DFT results

trigonal Mg₂BeCd₃Te₆ [P3m1] | PET-OMat-S (machine-learned potential) | B0: 37 GPa
tetragonal RhPdAs [P4/nmm] | DFT (PBEsol) | B0: 182 GPa
tetragonal CaNi₄Sb₂ [I4/mcm] | DFT (PBEsol) | B0: 128 GPa
rhombohedral Y₃InIr₄O₁₄ [R3̄m] | DFT (PBEsol) | B0: 213 GPa
orthorhombic Ca₆CuPd₂Au₃ [Cmmm] | SevenNet-0 (machine-learned potential) | B0: 49 GPa
Ti2PtGe2 [P4/mbm] | DFT (PBEsol) | B0: 164 GPa
Ga2AlInTeSeS2 [Cm] | PET-OMat-S+D3(BJ) (machine-learned potential) | B0: 30 GPa
monoclinic BaSI [C2/m] | PET-OMat-S (machine-learned potential) | B0: 20 GPa
trigonal Sc₆Pb₂S [P3̄m1] | MACE-MPA-0 (machine-learned potential) | B0: 66 GPa
monoclinic Li₃Al₂GaS₆ [Cm] | SevenNet-l3i5 (machine-learned potential) | B0: 58 GPa
monoclinic Cd₂Mg₃ZnO₆ [Cm] | MACE-MPA-0 (machine-learned potential) | B0: 100 GPa
orthorhombic Ni₂AgCu₅ [Pmm2] | DFT (PBEsol) | B0: 173 GPa
TiMoN [P4/nmm] | r2SCAN meta-GGA | B0: 260 GPa
MgNi2Cu3 [R-3m] | DFT (PBEsol) | B0: 147 GPa
triclinic Cd₂Zn₂Hg₂S₅Te [P1] | Stillinger-Weber (force field) | B0: 67 GPa
orthorhombic PdPt₅Ge₃ [Amm2] | DFT (PBEsol) | B0: 207 GPa
monoclinic Ge₅Si₂C₉ [Pm] | DFT (PBEsol) | B0: 123 GPa
Y7Co2Te2 [Imm2] | MACE-MPA-0 (machine-learned potential) | B0: 60 GPa
Sr3CaS2Cl4 [Pm] | PET-OMat-S+D3(BJ) (machine-learned potential) | B0: 24 GPa
orthorhombic tin (Sn) [Cmcm] | r2SCAN meta-GGA | B0: 37 GPa [lab value: Sn (I41/amd): bulk modulus 58.2 GPa (cast)]
orthorhombic HfZrAu₁₀Ag₄ [Cmmm] | SevenNet-l3i5 (machine-learned potential) | B0: 136 GPa
monoclinic HfSnPtS₂Se₄ [Cm] | MACE-MPA-0+D3(BJ) (machine-learned potential) | B0: 39 GPa
monoclinic Cd₂Ir₂AlSn₃ [Cm] | PET-MAD-S 1.6 (machine-learned potential) | B0: 101 GPa
monoclinic Ba₂SrIn₂As₄ [C2/m] | r2SCAN meta-GGA | B0: 40 GPa